Simulation summary

| formula | system | theory | remark | result |
|---|---|---|---|---|
| amorphous phase of In-Ga-Zn-O with 2:1:3 cation stoichiometry | O atom (bonded to 1 In and 3 Zn; to 3 Zn without the defect; 3.84 Å from the defect) at an O vacancy holding one H (charge -1; as H on metal; the missing O was bonded to 1 In, 1 Ga and 2 Zn; nearest metals In at 1.9 Å, Ga at 1.9 Å, Zn at 2.4 Å, Zn at 2.4 Å and Zn at 3.4 Å) | r²SCAN | such values missed their lab check; a learned potential made the glass; it may ionize in a larger cell; metals trap two of the electrons, and in HSE06 such forms are almost never as stable as charge +1 | ¹⁷O quadrupolar coupling constant C_Q -2.73 MHz; asymmetry parameter η of the electric field gradient tensor 0.87 |
| amorphous In-Zn oxide (In:Zn = 1:1) | O atom (bonded to 3 In and 1 Zn; 3.58 Å from the defect) at interstitial H (charge -1; as a hydroxyl; nearest metals In at 2.6 Å, In at 2.6 Å, Zn at 2.7 Å, In at 2.7 Å and In at 2.9 Å) | r²SCAN | such values missed their lab check; a learned potential made the glass; it may ionize in a larger cell; metals trap two of the electrons, and in HSE06 such forms are almost never as stable as charge +1 | ¹⁷O quadrupolar coupling constant C_Q -1.22 MHz; asymmetry parameter η of the electric field gradient tensor 0.81 |
| amorphous phase of In-Ga-Zn-O with 1:1:2 cation stoichiometry | O atom (bonded to 2 In and 2 Zn; 2.94 Å from the defect) at an O vacancy holding two H (charge 0; as two H on metals; the missing O was bonded to 1 In, 1 Ga and 2 Zn; nearest metals In at 1.9 Å, Zn at 2.4 Å, Zn at 2.4 Å, Ga at 2.7 Å and Zn at 3.4 Å) | HSE06 on r²SCAN geometries | such values missed their lab check; a learned potential made the glass; includes a lasting rearrangement of the glass; the sign means little, as η is near 1 | ¹⁷O quadrupolar coupling constant C_Q 1.18 MHz |
| a-InZnO (In:Zn = 1:3) | O atom (bonded to 4 Zn at 1.89 to 2.05 Å), defect-free, quenched sample 2 | LAK on r²SCAN geometries | such values missed their lab check; a learned potential made the glass | ¹⁷O quadrupolar coupling constant C_Q 3.15 MHz |